Simulation summary

a mean-field microkinetic model on optB88-vdW//rev-vdW-DF2 (worse than guessing on published processes) run on Rh(acac)(CO)2/O2/CH3OH thermal ALD process for Rh on Rh(111), doses: 10 Pa for 2 s then 100 Pa for 10 s then 100 Pa for 10 s, with 5 s purges, acac: acetylacetonate (remark: this model missed its lab check; depends on steps whose barriers are unknown; the model has no sink for the precursor's carbon, so any that stays limits growth; self-limited growth) finished: net Rh deposition per ALD cycle at 200 °C = 5.2 atoms/nm²
r2SCAN+rVV10 run on InP(110) (initially clean) + 4.1 HF(ads) per nm², removal of one surface atom as InF(g), 1.47 nm^2 surface supercell (remark: not checked against measurements; a rebuilt layer, which a real surface needn't reach; an upper bound) finished: E_removal (easiest site found, any ligands from the surface) = 3.15 eV
r2SCAN on r2SCAN+rVV10 geometries run on amorphous Si44O66 cell representing SiOₓ at x = 1.5, one H2 molecule, passing through a ring of 6 Si and 6 O at one periodic cell's bottleneck, centred 2.23 Å from the nearest atom of the undisturbed structure, closest contact 2.46 Å between H of the gas and O of the glass (remark: not checked against measurements; the glass is a bond-switching model) finished: activation energy of permeability (peak of the lowest-barrier path across the glass, gas-phase reference) = 0.39 eV, percolation barrier for diffusion through the glass, measured from the deepest site = 0.45 eV
r²SCAN run on substitutional hydrogen on an oxygen site, H_O, in amorphous indium gallium zinc oxide (In:Ga:Zn = 3:1:1), +1 charge state, H coordinated by three In (1.91, 1.98, 2.38 Å) and 2.73 Å from the closest O (remark: a learned potential made the glass; this method's wavenumbers just missed their lab check) finished: highest H vibrational frequency in the harmonic approximation = 1426 1/cm, Bader charge of the hydrogen atom = -0.49 e
PBE0-D3(BJ)/SMD//B3LYP-D4 with no outer waters run on complexation equilibrium [CrCl4(H2O)2]⁻(aq) + Cl⁻(aq) ⇌ [CrCl5(H2O)]²⁻(aq) + H2O (remark: the same calculation in ωB97M-V/SMD missed its lab check; the method's mean absolute error on like measurements is 8.8 log units) finished: common logarithm of the equilibrium binding constant at 25 °C = 0.7
rev-vdW-DF2//r2SCAN+rVV10 run on bare Pt(111), reaction MoOF4 → MoF4* + O*, 1.07 nm² cell (remark: not checked against measurements; its electronic state is in doubt) finished: reaction energy to the adsorbed products, relative to the separated reactants = 0.32 eV
HSE06 on r2SCAN geometries run on 4H polytype of SiC (P6₃mc) with arsenic substituted for 2.78% of its carbon atoms (1.3×10²¹ dopants per cm³), periodic supercell, dopant charge state q = 0, h site next to 4 Si, undoped r2SCAN cell parameters, site point group 3m, SOC not included (remark: not checked against measurements; another form is close in energy, and other methods may prefer it) finished: EF − EC (undoped host with the same number of electrons in jellium) = 0.384 eV
LAK with a full core hole on r2SCAN geometries run on amorphous oxide with a metal composition of In:Ga:Zn = 2:2:1, O atom (neighbours Ga at 1.92 Å (which has 5 O), Zn at 2.03 Å (5 O), In at 2.14 Å (6 O), In at 2.28 Å (6 O)), no defects, quench #1, broadening = 1 eV, energy calibrated to expt. ZnO peak (remark: not checked against measurements; a learned potential made the glass) finished: O K-edge absorption cross section at the 1st of 3 peaks = 0.93 Mb, maximum cross-section σ_max of O K-edge absorption peak 2 of 3 = 0.59 Mb, peak absorption cross section σ_peak at the oxygen K edge (3rd peak out of 3) = 0.84 Mb